Simulation summary

In2TeS2 (I41md, #109), carriers: electrons by PBEsol, with HSE06's band energies → μ_n from full matrix elements, maximum over axes 230 cm²/(V s), μ_n in the basal plane of a hexagonal, trigonal or tetragonal structure 200 cm²/(V s), electron mobility along [001] (tetragonal) or [0001] (trigonal or hexagonal) 230 cm²/(V s), product of the electron mobility and the 3/2 power of the relative DOS effective mass 32 cm²/(V s), electron momentum scattering time 34 fs, magnitude of the Seebeck coefficient at an electron concentration of 10¹⁸ cm⁻³ in that model 300 μV/K